First-principles data

tetragonal AgO4I in I-42m, #121, Se at the I position, site fraction 1/4 | r2SCAN+D3(BJ) (remark: doubtful) | M_tot per cell: 0.999 μB | highest spin moment of any atom: 0.174 μB
NaCrO2 in C2/m, neutral Cr-on-Na antisite, 32-atom cell | r2SCAN | M_tot per cell: 5 μB | highest spin moment of any atom: 4.301 μB
layered hexagonal aluminum nitride, neutral vacant N site, supercell size: 32 atoms | B3LYP (remark: doubtful) | M_tot per cell: 0.500 μB | highest spin moment of any atom: 0.036 μB
rhombohedral Rb2CaSnCl6 in R3, #146, Sr at the Rb position (site 1 of 2), site fraction 1/6 | PBE | M_tot per cell: 1 μB | highest spin moment of any atom: 0.380 μB
trigonal WSSe in P-3m1, #164, Cl at the S position, site fraction 1/8 | PBE+D3(BJ) (remark: doubtful) | M_tot per cell: 0.196 μB | highest spin moment of any atom: 0.038 μB
trigonal HfTiS4 in P3m1, #156, vanadium at the Ti position, site fraction 1/4 | rev-vdW-DF2 | M_tot per cell: 1 μB | highest spin moment of any atom: 0.895 μB
rhombohedral MnSe (manganese(II) selenide) in R-3m, #166, neutral vacant Mn site, supercell size: 28 atoms | PBEsol+U (remark: doubtful: the moment doesn't fit the electron count, so bands are partly filled on this k-mesh) | M_tot per cell: 3.718 μB | highest spin moment of any atom: 4.495 μB
trigonal InGa2Al3N6 in P3m1, #156, Mg at the Al position (site 1 of 3), x_Mg = 11.1% | B3LYP (remark: doubtful) | M_tot per cell: 0.500 μB | highest spin moment of any atom: 0.114 μB
cubic Cs2AgAlCl6 in Fm-3m, #225, neutral vacant Ag site, supercell size: 40 atoms | PBEsol (remark: doubtful) | M_tot per cell: 0.447 μB | highest spin moment of any atom: 0.062 μB
orthorhombic Ga3Al3P5As in Pmm2, #25, Si at the P position (site 1 of 3), site fraction 1/10 | HSE06+D3(BJ) (remark: doubtful) | M_tot per cell: 0.000 μB | highest spin moment of any atom: 0.000 μB
tetragonal Hf3ZrO8 in I-42m, #121, vanadium at the Hf position (site 2 of 2), site fraction 1/6 | r2SCAN | M_tot per cell: 1 μB | highest spin moment of any atom: 0.963 μB
hexagonal HfC (hafnium monocarbide) in P63mc, #186, neutral vacant Hf site (site 1 of 2), supercell size: 32 atoms | vdW-DF (remark: doubtful: the moment doesn't fit the electron count, so bands are partly filled on this k-mesh) | M_tot per cell: 1.123 μB | highest spin moment of any atom: 0.297 μB